r2SCAN run on triclinic Al2 Fe4 Y3 [P1̄] finished: shear elastic modulus = 53 GPa, Young's modulus E = 132 GPa